Simulation summary

| Compound | Space group | System | Method | Remark | Result | lab value |
|---|---|---|---|---|---|---|
| Ba6Pd2PtAu | R3 | - | DFT (r2SCAN) | - | field gradient Vzz (Pt) -3.24 ×10²¹ V/m²; field gradient's asymmetry (Pt) 0.00; field gradient Vzz (Au) -5.20 ×10²¹ V/m²; field gradient's asymmetry (Au) 0.00; quadrupole coupling size (Au) 68.7 MHz; highest NQR line (Au) 34.4 MHz | - |
| triclinic FeOF3 | P-1, No. 2 | - | r2SCAN + SOC | - | orbital moments (spins along [−0.10 0 1], Fe) 0.013 μB; orbital moments (spins along [−0.19 1 0.21], Fe) 0.012 μB | - |
| tetragonal La5Ni2Sb | I4/mcm, No. 140 | - | DFT (r2SCAN) | - | field gradient Vzz (Ni) -2.13 ×10²¹ V/m²; field gradient's asymmetry (Ni) 0.36; quadrupole coupling size (Ni) 8.34 MHz; highest NQR line (Ni) 4.26 MHz; field gradient Vzz (Sb) -2.11 ×10²¹ V/m²; field gradient's asymmetry (Sb) 0.00 | - |
| triclinic HgNiPaSe3 | P-1, No. 2 | - | r2SCAN+rVV10 | - | field gradient Vzz (Hg) 2.38 ×10²¹ V/m²; field gradient's asymmetry (Hg) 0.69; quadrupole coupling size (Hg) 22.3 MHz; highest NQR line (Hg) 12.0 MHz | - |
| trigonal Sc2ZrIr2 | P-3m1, No. 164 | 193Ir nuclear gamma resonance (NGR) spectrum | DFT (r2SCAN) | - | quadrupole splitting (Ir) -1.33 mm/s; field gradient Vzz (Ir) -8.63 ×10²¹ V/m²; field gradient's asymmetry (Ir) 0.00 | - |
| tetragonal silver indium ditelluride | I-42d, No. 122 | cell and ions relaxed in r2SCAN+rVV10 | evGW0 | - | computed band gap 1.2 eV | band gap 0.99 eV (300 K, indirect, absorption) |
| β-silver vanadium trioxide | Cm, No. 8 | point defect Fe(V), 2a site at (0.42, 0, 0.64) | r2SCAN with HSE06 band edges | further charges may be stable | zero phonon line (hole capture at charge -1) 1.49 eV | - |
| rhombohedral lanthanum aluminum oxide | - | H(i)–Si(Al) complex | PBE0 | Si_Al–H_i(+2) is lower with its parts further apart | binding energy (positive if they attract) (Si_Al(+1) + H_i(+1) → Si_Al–H_i(+2)) -0.26 eV | - |